DFT results

According to DD-PBE0 on HSE06 geometries, Si_i–Ge_Si in elemental silicon (charge +1, spin 1/2, about Cs symmetry, nucleus: Si with 3 Si at 2.37 to 2.39 Å and 1 Ge at 2.42 Å, 2.8 Å from the atom with the most spin) (remark: this charge is never the stable one; the isotropic part lacks core polarization) has a ²⁹Si Fermi contact term of -88.8 MHz and an anisotropic HF interaction constant b for ²⁹Si (defined by A∥ = a + 2b) of 0.26 MHz.
According to PBEsol on HSE06 geometries, V_Si–V_C in 4H-carborundum (4H polytype, charge +1, spin 3/2, on the hexagonal site of C and the hexagonal site of Si, about C3v symmetry, nucleus: Si with 3 C at 1.86 to 1.87 Å, 3.27 Å from the atom with the most spin, mean of 3 alike) (remark: a state with opposed spins is lower; not HSE06's ground state; not a gapped ground state in this method; the isotropic part lacks core polarization) has a ²⁹Si Fermi contact term of -2.21 MHz and an anisotropic HF interaction constant b for ²⁹Si (defined by A∥ = a + 2b) of -0.61 MHz.
According to PBEsol on HSE06 geometries, Pt on Si's site in β-Si3N4 in P63/m (charge +1, spin 1/2, about Cs symmetry, nucleus: Si with 4 N at 1.72 to 1.75 Å, 2.98 Å from the atom with the most spin, mean of 2 alike) (remark: the isotropic part lacks core polarization) has a ²⁹Si Fermi contact term of -7.96 MHz and an anisotropic HF interaction constant b for ²⁹Si (defined by A∥ = a + 2b) of -0.86 MHz.
At the HSE06 level, a C_O center in quartz (silicon(IV) oxide) in P3221 (charge 0, spin 1, about C1 symmetry, nucleus: Si with 3 O at 1.61 to 1.62 Å and 1 C at 1.79 Å, 1.79 Å from the atom with the most spin, the higher in isotropic coupling's size of 2 such) (remark: the isotropic part lacks core polarization) shows a ²⁹Si Fermi contact term of 31.0 MHz and an anisotropic HF interaction constant b for ²⁹Si (defined by A∥ = a + 2b) of 1.82 MHz.